Calculations on hexagonal ScZrGe (P-62m) with r2SCAN yield a formation energy from the elements of -0.76 eV/atom. With r2SCAN, we obtain for cubic ScFe4Al (F-43m) a Sc atomic magnetic moment μ(Sc) of -0.46 μ_B, a Fe atomic magnetic moment μ(Fe) of 2.46 μ_B and an Al atomic magnetic moment μ(Al) of -0.17 μ_B. With r²SCAN+rVV10, we obtain for orthorhombic NiZrTe2 (Cmce) a mean Ni Bader volume of 13.6 Å³, a mean Zr Bader volume of 14.5 Å³ and a mean Te Bader volume of 35.4 Å³. Calculations on tetragonal La4Rh3Ga16 (P4/mmm) with r2SCAN yield an imaginary part of the interband dielectric function at 0.5 eV of 32, an imaginary part of the interband dielectric function at 0.75 eV of 31, an imaginary part of the interband dielectric function at 1 eV of 35, an imaginary part of the interband dielectric function at 1.25 eV of 40, an imaginary part of the interband dielectric function at 1.5 eV of 42 and an imaginary part of the interband dielectric function at 2 eV of 27. Calculations on CsFe2S3 (Cmcm) with r²SCAN+rVV10 yield a K_0 of 21 GPa. Calculations on BaGeSiS4 (P21/m) with r²SCAN+rVV10 yield an n-type DOS effective mass of 1.8 m_e, an effective density of states for electrons at T = 300 K of 6.3e+19 cm⁻³, an energy of the next conduction band above the lowest one of 0.27 eV, an effective mass of holes of 1.4 m_e, a m_h* (DOS) of 2.8 m_e and an effective valence band density of states (300 K) of 1.2e+20 cm⁻³. Calculations on tetragonal Ti2MnGa2 (P4/mbm) with r2SCAN yield a formation energy from the elements of -0.40 eV/atom. With r2SCAN, we obtain for Cs4BaCa3F12 (Im-3m) an average electron effective mass of 0.47 m_e. Calculations on orthorhombic LaY5Sc2 (Pbam) with r2SCAN yield a La 5d orbital occupancy per atom of 2.7, an E_F-referenced center of mass of the occupied La 5d partial DOS of -1.02 eV, a La 4f orbital occupancy per atom of 0.1, an E_F-referenced center of mass of the occupied La 4f partial DOS of -0.54 eV, an Y 4d orbital occupancy per atom of 2.1 and an E_F-referenced center of mass of the occupied Y 4d partial DOS of -0.91 eV. Calculations on KLa4Te5 (Immm) with r²SCAN+rVV10 yield a lightness (L*) of 46, a CIELAB a* of 6, a CIELAB b* (+ yellow, − blue) of -10 and a CIELAB chroma C* of 12. With r²SCAN+rVV10, we obtain for rhombohedral Eu2PI (R-3m) a single-crystal elastic constant C11 of 72.6 GPa, a single-crystal elastic constant C12 of 16.6 GPa, a single-crystal elastic constant C13 of 22.0 GPa, a single-crystal elastic constant C33 of 55.6 GPa, a single-crystal elastic constant C44 of 30.3 GPa and a single-crystal elastic constant C14 of 11.2 GPa. With r²SCAN+U shifted to the HSE06 gap, we obtain for triclinic MnSb3(PO4)6 (P1) a lowest photon energy with direct absorption coefficient α_dir ≥ 1 μm⁻¹ of 4.44 eV, a theoretical onset–gap separation (E_onset − E_gap) of 1.27 eV, a lowest photon energy with direct absorption coefficient α_dir ≥ 10 μm⁻¹ of 5.09 eV, a linear absorption coefficient (direct transitions, 589 nm) of 0.00 per μm and a maximum theoretical PV efficiency for a 0.5-micrometer-thick absorber (direct absorption only) of 0.1 %. With r2SCAN, we obtain for tetragonal Zr6CuAl (I4/mmm) a lightness (L*) of 79, a CIELAB a* of 4, a CIELAB b* (+ yellow, − blue) of 3 and a CIELAB chroma C* of 5. Calculations on rhombohedral C8H2Mn2O6 (R-3) with r²SCAN+rVV10 yield a mean local plus induced spin moment per Mn atom of 5 μ_B. With r2SCAN, we obtain for Ba4Ti2IrO10 (Cmce) a distance to the convex hull of 0.0 meV atom⁻¹, a cohesive energy of 6.03 eV/atom, a density of 6.53 g/cm³ and a formation energy per atom including spin-orbit coupling of -2.918 eV/atom. With HSE06, we obtain for monoclinic LiSH·H2O (C2/m) a theoretical lowest direct bandgap of 5.52 eV and a theoretical band gap with SOC of 5.50 eV.